Within r2SCAN molecular dynamics, the recoil ejection of HfF from the surface of amorphous HfO2 bearing F, in a rearranged configuration (single trajectory, E_recoil = 26.12 eV, HfF with its bridging ligands kicked collectively along the outward normal, 4 Hf–O + 2 Hf–F + 1 F–Hf bonds to the surface, Hf depth 3.49 Å below the top atom, cell area 1.19 nm², 0 K, leaving fragment = kicked atoms + ligands still attached − any lost) (remark: a learned potential made the glass) is found to have a normal kinetic energy of the departing fragment at 97.76 fs of 6.37 eV, a normal kinetic energy of the departing fragment at 117.91 fs of 6.16 eV, a normal kinetic energy of the departing fragment at 138.57 fs of 5.79 eV, a normal kinetic energy of the departing fragment at 159.58 fs of 5.56 eV, a normal kinetic energy of the departing fragment at 180.8 fs of 4.93 eV and a normal kinetic energy of the departing fragment at 204.5 fs of 3.85 eV.
Within r2SCAN molecular dynamics, the recoil ejection of InF from the surface of fluorinated bixbyite In2O3(111), with 3.4 bridging F per nm² (kick along the outward normal to the group InF as a whole with ligands that it shared with its neighbours, which has 3 In-O, 2 In-F and 2 F-In bonds to the surface and whose In lies 1.50 Å below the highest atom, 1.78 nm² cell at 0 K, one trajectory after a recoil of 12.94 eV, the departing fragment being the kicked atoms with any ligands that hung on them, less any that have broken away) is found to have a normal kinetic energy of the departing fragment at 13.62 fs of 11.22 eV, a normal kinetic energy of the departing fragment at 25.08 fs of 8.92 eV, a normal kinetic energy of the departing fragment at 40.47 fs of 6.54 eV, a normal kinetic energy of the departing fragment at 57.73 fs of 4.57 eV, a normal kinetic energy of the departing fragment at 80.47 fs of 2.82 eV and a normal kinetic energy of the departing fragment at 107.47 fs of 2.22 eV.
Within r2SCAN molecular dynamics, the recoil ejection of AlBr2 from the surface of Br/Al(110) at a coverage of 8.9 atoms/nm² (simulated at 0 K in a 0.90 nm² cell, one trajectory: AlBr2 (2 Al-Br bonds to the surface, Al 1.16 Å below the highest atom) kicked as a whole along the outward normal with 2.983 eV, the departing fragment being the kicked atoms plus any ligands held on them, less any that have broken away) is found to have a normal kinetic energy of the departing fragment at 31.23 fs of 2.35 eV, a normal kinetic energy of the departing fragment at 66.3 fs of 1.30 eV and a normal kinetic energy of the departing fragment at 128.63 fs of 0.27 eV.
The recoil ejection of H3O from the surface of α-cristobalite SiO2(101) (4.9 single Si–OH per nm²) modified with HCl at 2.5 nm⁻² (kick along the outward normal to the group H3O as a whole, which has no covalent bonds to the surface and whose O lies 0.99 Å below the highest atom, 1.63 nm² cell at 0 K, one trajectory after a recoil of 1.678 eV, the departing fragment being the kicked atoms with any ligands that hung on them, less any that have broken away) was studied in r2SCAN molecular dynamics (remark: may be off, as the trajectory didn't conserve energy well), where its normal kinetic energy of the departing fragment at 13.3 fs equals 1.50 eV, its normal kinetic energy of the departing fragment at 26.8 fs equals 1.27 eV, its normal kinetic energy of the departing fragment at 40.48 fs equals 1.03 eV, its normal kinetic energy of the departing fragment at 57.08 fs equals 0.86 eV, its normal kinetic energy of the departing fragment at 76.22 fs equals 0.66 eV and its normal kinetic energy of the departing fragment at 96.54 fs equals 0.47 eV.